| crystal | symmetry | system | method | result |
|---|---|---|---|---|
| Mg3RhCu2In3 | P-62m | - | PBEsol | heat of formation -0.16 eV per atom |
| Pt3Ni7(110) slab | C2/m | 14.0 Å film | r2SCAN | average nearest-neighbor distance ⟨d_NN⟩ 2.500 Å; geometric slab thickness excluding atomic radii 13.07 Å; closest atom–atom distance 2.451 Å |